Simulation summary

According to LDA, AgInSn in Ima2 (remark: doubtful: it includes the strain energy of another functional's geometry) has an energy of mixing from AgIn2 and AgSn2 in the I4/mcm structure of -4.462 meV/atom.